Ga6N5P in Cm, neutral N vacancy (site 2 of 5), 24-atom cell | DFT (r2SCAN) | average outward breathing displacement of the defect's nearest neighbours: -0.085 Å | maximum change in position of a host atom: 0.404 Å
PtIrPd2Ge2Si2 in No. 6 | WC | DOS within ~0.4 eV of E_F: 0.251 states/eV per atom